CaIr2B2 (space group Fddd), (111) face; the study of adsorption in HSE06 (starting from r²SCAN's structures); adsorption energy of H by HSE06 -1.22 eV; adsorption energy of S by HSE06 -2.223 eV; adsorption energy of H less that of S by HSE06 1.00 eV
HfMoGe (space group Pnma); r2SCAN meta-GGA; density 11.25 g/cm³; energy above competing phases -41 meV/atom; cohesive energy 5.88 eV/atom; states at Fermi level 0.36 per eV per atom
In2TeSe2 (space group R-3m); r2SCAN meta-GGA; magnetic moment 0.0 μB/atom
ZnVB4C16N16 (space group P-3m1); r²SCAN+rVV10; density 1.71 g/cm³; energy above competing phases 552 meV/atom; cohesive energy 5.95 eV/atom
Al2Se2S (space group Cc); HSE06 hybrid DFT; theoretical least direct gap 3.68 eV; theoretical band gap with spin-orbit coupling 3.66 eV
Co7Ni2 (space group P-31m); r2SCAN meta-GGA; volume 11 Å³/atom
ordered LaI1.5Cl1.5 (space group Cm); r²SCAN+rVV10; volume 32 Å³/atom
TiTaC (space group Pnma); r2SCAN meta-GGA; magnetic moment 0.0 μB/atom
TlZnF3 (space group Pm-3m); HSE06 hybrid DFT; theoretical least direct gap 5.22 eV
LuNiRu (space group Imma), (011) face; r2SCAN meta-GGA (remark: on (011), with the saddle 0.93 eV below the gas); barrier to splitting gaseous H2O in r2SCAN 0.00 eV
quaternary Heusler MnCoNiSn, double counting: fixed, kelvin: 600; r²SCAN+DMFT at 600 K with a fixed double counting, paramagnetic; paramagnet's gap by DMFT 0.0 eV; paramagnet's largest lasting local moment along one axis by DMFT 3.57 μB; largest instantaneous local moment along one axis by DMFT 3.72 μB
Nb5ZnSb2 (space group I4/mcm); r2SCAN meta-GGA; density 8.83 g/cm³; energy above competing phases 48 meV/atom; cohesive energy 5.13 eV/atom; states at Fermi level 0.62 per eV per atom